DFT results

- Ho(SeO3)F (#14): DFT-r2SCAN (remark: without LO-TO splitting) highest zone-center phonon frequency 841 cm-1
- KCu2VS4 (#40): DFT-r2SCAN (remark: without LO-TO splitting) highest zone-center phonon frequency 487 cm-1
- Gd2CF2 (P-3m1): DFT-r2SCAN (remark: without LO-TO splitting) highest zone-center phonon frequency 528 cm-1
- La2Ni2In (P4/mbm): DFT-r2SCAN (remark: without LO-TO splitting) highest zone-center phonon frequency 142 cm-1